rev-vdW-DF2 run on Ti substituting for one Ni atom at a depth of 3.8 Å in Si-terminated NiSi2(111) (remark: a whole plane shifted sideways, so it may depend on the slab's size) finished: height of Ti above the clean surface's top atoms = -3.57 Å, displacement of Ti from the lattice site = 0.24 Å, distance from Ti to the nearest Si = 2.46 Å, Bader charge of Ti = 0.99 e, largest displacement of a host atom = 0.58 Å
rev-vdW-DF2 run on Ti in place of one Mo atom 3.1 Å below the Si-terminated tetragonal MoSi2(112) surface finished: height of Ti above the clean surface's top atoms = -2.99 Å, displacement of Ti from the lattice site = 0.08 Å, distance from Ti to the nearest Si = 2.61 Å, distance from Ti to the nearest Mo = 3.12 Å, Bader charge of Ti = 1.08 e, largest displacement of a host atom = 0.25 Å
rev-vdW-DF2 run on substitutional Ti at the Ni site 1.7 Å below the Ni/Si-terminated NiSi(111) surface, axes b < a < c finished: height of Ti above the clean surface's top atoms = -1.12 Å, displacement of Ti from the lattice site = 0.67 Å, distance from Ti to the nearest Ni = 2.47 Å, distance from Ti to the nearest Si = 2.51 Å, Bader charge of Ti = 1.15 e, largest displacement of a host atom = 1.04 Å
rev-vdW-DF2 run on Ti in place of one Ir atom 2.2 Å below the stepped Ir(211) surface finished: height of Ti above the clean surface's top atoms = -2.18 Å, displacement of Ti from the lattice site = 0.07 Å, distance from Ti to the nearest Ir = 2.55 Å, Bader charge of Ti = 1.45 e, largest displacement of a host atom = 0.03 Å